Ba<sub>4</sub>Ti<sub>3</sub>O<sub>10</sub> (space group Fmm2), substitutional As impurity at the O site (As<sub>O</sub>) (site 3 of 4), 1 in 20 | HSE06 | calculated maximum gap around the Fermi energy: 1.140 eV | calculated ε(lowest unoccupied) − ε(highest occupied): 0.000 eV
SrInSn4 (space group Immm), (010) surface, 14.0 Å film | r²SCAN | electronic density of states near the Fermi level (within about 0.2 eV): 0.411 states/eV per atom